Simulation summary

| compound | space group | theory | remark | result |
|---|---|---|---|---|
| ordered Hf0.25Ti0.75O2 | Immm | mBEEF | doubtful: it includes the strain energy of another functional's geometry | ΔHf -3.4 eV per atom |
| C2H4As4 | Cc | B3LYP | - | theoretical Eg^dir 2.896 eV |
| intermetallic Ta4V5 | I4/mmm | PET-OMAD-S (machine-learned potential) | - | average volume per atom 15 A^3/atom |
| intermetallic WAu7 | Fm-3m | r²SCAN | - | shear modulus (VRH average) 18.66 GPa; E_VRH 54.04 GPa; stiffness matrix element C11 190.7 GPa; stiffness matrix element C12 166.0 GPa; stiffness matrix element C44 24.65 GPa; Voigt-Reuss-Hill Poisson ratio ν_VRH 0.448 |